Simulation summary

formula; system; method; remark; d_min(P-Co) [Å]; d_min(P-Si) [Å]; Q_Bader of solute P [e]; GB expansion along the plane normal, referenced to the clean GB [Å]
P substituting for Si at the Σ5 (310)[001] symmetric tilt grain boundary in fluorite CoSi2; 1.12 solute atoms per nm²; DFT (r2SCAN); a lower structure may exist; 2.16; 2.34; -1.26; -0.02